Calculated properties

half-Heusler AsCoTi, under 5 GPa
functional: DFT-PBEsol
remark: without LO-TO splitting
ω_max(Γ): 309 cm⁻¹

Mg4Zn4S5Se3 in R3m
functional: SevenNet-0 (machine-learned potential)
remark: without LO-TO splitting
ω_max(Γ): 340 cm⁻¹

Cd6S4SeTe in P3m1
functional: SevenNet-0 (machine-learned potential)
remark: without LO-TO splitting
ω_max(Γ): 265 cm⁻¹

AsGa2P in P3m1
functional: DFT-PBE
remark: without LO-TO splitting
ω_max(Γ): 343 cm⁻¹

GaN4Sc2Y in Cm
functional: PET-OMat-S+D3(BJ) (machine-learned potential)
remark: without LO-TO splitting
ω_max(Γ): 632 cm⁻¹

MoSe4W in P-6m2, biaxial ε∥ = +1.5%, (0001) plane
functional: GFN1-xTB (tight binding)
remark: without LO-TO splitting
ω_max(Γ): 298 cm⁻¹

SnO in Pmn21, +5.4% shear strain between [001] and [100]
functional: PBE+D3(BJ)
remark: without LO-TO splitting
ω_max(Γ): 463 cm⁻¹

GeSi7 in R3
functional: GFN1-xTB (tight binding)
remark: without LO-TO splitting
ω_max(Γ): 390 cm⁻¹